According to GGA-PBEsol, La9Mn2Sn3 (space group P-3m1) has a heat of formation of -0.37 eV/atom.